Simulation summary

Q: What does r²SCAN give for amorphous 54ZrO2–46HfO2 (mol%) (remark: a learned potential made the glass)?
A: The ε(0) is 19.630.

Task: estimate the r²SCAN result for a-As26Ge26Ga17Se31 (remark: a learned potential made the glass).
Answer: ε(0) 19.373

Task: estimate the r²SCAN result for a-Al0.5Si0.5O1.295N0.304 (remark: a learned potential made the glass).
Answer: ε(0) 7.038

Task: estimate the r²SCAN result for amorphous Al58Si42 oxide (remark: a learned potential made the glass).
Answer: ε(0) 6.478

Q: What does r²SCAN give for amorphous 29Al2O3–41.3WO3–29.7HfO2 (mol%) (remark: a learned potential made the glass)?
A: The ε(0) is 10.167.

Q: What does r²SCAN give for amorphous 39.8La2O3–22.8Al2O3–37.4ZrO2 (mol%) (remark: a learned potential made the glass)?
A: The ε(0) is 20.918.

Task: estimate the r²SCAN result for amorphous Ta36Ti28Si23Nb13 oxide (remark: a learned potential made the glass).
Answer: ε(0) 14.954

Task: estimate the r²SCAN result for amorphous In51Zn22Sn18Hf9 oxide (remark: a learned potential made the glass).
Answer: ε(0) 16.721

Q: What does r²SCAN give for amorphous 44.8TiO2–21.2Al2O3–33.9HfO2 (mol%) (remark: a learned potential made the glass)?
A: The ε(0) is 18.226.

Task: estimate the r²SCAN result for amorphous 75SiO2–16.9Al2O3–8.1B2O3 (mol%) (remark: a learned potential made the glass).
Answer: ε(0) 4.545

Task: estimate the r²SCAN result for amorphous Ta71Ti23Ba6 oxide (remark: a learned potential made the glass).
Answer: ε(0) 18.529

Q: What does r²SCAN give for a-Si15Sb9Te76 (remark: a learned potential made the glass)?
A: The ε(0) is 21.035.

Q: What does r²SCAN give for amorphous In75Sn15Hf10 oxide (remark: a learned potential made the glass)?
A: The ε(0) is 16.292.

Task: estimate the r²SCAN result for amorphous 61Al2O3–30.5SiO2–8.5Y2O3 (mol%) (remark: a learned potential made the glass).
Answer: ε(0) 8.946

Task: estimate the r²SCAN result for a-Si69H21C10 (2.066 g/cm3) (remark: a learned potential made the glass).
Answer: ε(0) 13.434

Q: What does r²SCAN give for a-As44Ge22Se34 (remark: a learned potential made the glass)?
A: The ε(0) is 13.245.